HSE06 gives Ti6PtAs2 (titanium platinum arsenide) (space group P-62m) a mean atomic volume of 16.1 Å^3/atom.

OFR2 predicts that the V-Ru-Ir compound V3Ru2Ir (space group C2/m) has a mean atomic volume of 13.4 Å^3/atom.